DFT results

Rb₂NaCmBr₆ [Fm3̄m] by r2SCAN+rVV10 shifted to the HSE06 gap -> long-wavelength refractive index 1.71, ion-clamped dielectric constant 2.91, 589 nm refractive index 1.73, constringence 37, direct absorption edge (α = 1 μm⁻¹) 5.38 eV, calculated optical absorption onset relative to E_g 0.15 eV
Pb₂MnPuO₆ [C2/m] by r2SCAN+U -> m_e* at 24° from [101] 4.7 m0, effective electron mass in the b direction 6.2 m0, m_e* at 8° from [101̄] 9.3 m0
VNi₁₂Ge₃ [P4/mmm] by r2SCAN -> interband ε_2 at 3 eV 13, interband ε_2 at 5 eV 7.8
CuIn2F8 [C2/m] by r2SCAN+U -> shortest Cu–F distance 1.85 Å, shortest In–F distance 2.06 Å
NiPd4Pt [C2/m] by r2SCAN (remark: metallic, and in good metals electrons carry most of the heat) -> ratio of bulk modulus to shear modulus 2.98, longitudinal wave velocity 4.64 km/s, shear-wave speed c_s 2.23 km/s, average speed of sound 2.51 km/s, θ_D 306 K, κ_ph,min 0.85 W/m·K
C₁₆H₁₇N₃O₄ [P1̄] by r2SCAN+rVV10 -> mean C Bader volume 9.8 Å³, mean H Bader volume 5.9 Å³, mean O Bader volume 16.4 Å³, mean N Bader volume 11.1 Å³
Li₄Mn₃Fe₃Te₂O₁₆ [Cm] by r2SCAN+U -> manganese 3d occupation number per atom 5.0, occupied Mn 3d band centre relative to the VBM -4.31 eV, iron 3d occupation number per atom 5.8, occupied Fe 3d band centre relative to the VBM -5.95 eV, tellurium 5s occupation number per atom 0.7, occupied Te 5s band centre relative to the VBM -11.61 eV
YPdTl [P6̄2m] by r2SCAN -> N(E_F) including spin-orbit coupling 0.67 per eV per atom
AgAl5S8 [F-43m] by r2SCAN -> stiffness matrix element C11 117 GPa, stiffness matrix element C12 78.6 GPa, stiffness matrix element C44 55.5 GPa
C18H13BF2N2O3 [P-1] by r2SCAN+rVV10 -> average Bader charge of C 0.26 e, average Bader charge of H 0.09 e, average Bader charge of B 2.43 e, average Bader charge of O -1.16 e, average Bader charge of N -1.52 e, average Bader charge of F -0.86 e
SrCaAu₃ [Cmcm] by r2SCAN -> average volume per atom 26 Å³/atom
Ca₂PdGa₁₂ [P4/mmm] by r2SCAN -> palladium 4d occupation number per atom 9.2, barycentre of the filled part of the Pd 4d band referenced to the Fermi energy -4.09 eV, gallium 4s occupation number per atom 1.1, barycentre of the filled part of the Ga 4s band referenced to the Fermi energy -6.76 eV, gallium 4p occupation number per atom 2.2, barycentre of the filled part of the Ga 4p band referenced to the Fermi energy -3.59 eV